[HSE] VCr2Pt8 [Immm], (001) face, 17.3 Å film: magnetic moment = 0.70 μB/atom